When gaseous PMe2(NiPr2) (name: (diisopropylamino)dimethylphosphine) is calculated with ωB97M-V//ωB97X-D3(BJ), the N 2p share of the orbital emptied by vertical ionization is 69 %, the C 2p share of the orbital emptied by vertical ionization is 21 %, the C 2s share of the orbital emptied by vertical ionization is 4 % and the root-mean-square radius of the orbital emptied by vertical ionization is 1.7 Å.